| compound | space group | theory | enthalpy of mixing ΔH<sub>mix</sub> from the F-43m end members HfIrSb and HfIrBi [meV/atom] |
|---|---|---|---|
| Hf<sub>2</sub>Ir<sub>2</sub>BiSb | P-4m2 | r²SCAN+rVV10 | 3.006 |